Computed values

a-InGaZnO4, O atom (neighbours Zn at 1.88 Å (which has 3 O), Zn at 1.98 Å (4 O), Zn at 2.05 Å (4 O), Zn at 2.12 Å (4 O); 2.34 Å from the defect) at an O vacancy (charge +2; the missing O was bonded to 2 In and 2 Zn; nearest metals Zn at 2.2 Å, In at 2.3 Å, In at 2.4 Å, Zn at 2.5 Å and Zn at 3.4 Å), spectrum broadened by 1 eV, photon energies calibrated using the experimental ZnO peak | r2SCAN with a full core hole (remark: such values missed their lab check; a learned potential made the glass) | oxygen K-edge XAS onset (0.25 Mb cross-section threshold) 531.78 eV | centroid energy of the O K-edge absorption spectrum between 528 and 548 eV 538.34 eV | E_peak (O K-edge XAS, peak 1 of 3) 534.3 eV | energy position of oxygen K-edge XANES peak 2 of 3 537.0 eV | hν at O K-edge XAS peak 3 of 3 542.4 eV
amorphous oxide of In and Zn in the atomic ratio 1:1, O atom (neighbours Zn at 1.97 Å (which has 3 O), In at 2.12 Å (5 O), In at 2.23 Å (5 O), In at 2.27 Å (6 O); 2.7 Å from the defect) at an O vacancy (charge +2; the missing O was bonded to 2 In and 2 Zn; nearest metals Zn at 2.3 Å, In at 2.5 Å, In at 2.7 Å, Zn at 3.1 Å and Zn at 3.2 Å), spectrum broadened by 1 eV, photon energies calibrated using the experimental ZnO peak | r2SCAN with a full core hole (remark: such values missed their lab check; a learned potential made the glass) | oxygen K-edge XAS onset (0.25 Mb cross-section threshold) 531.55 eV | centroid energy of the O K-edge absorption spectrum between 528 and 548 eV 538.24 eV | E_peak (O K-edge XAS, peak 1 of 2) 533.3 eV | energy position of oxygen K-edge XANES peak 2 of 2 538.4 eV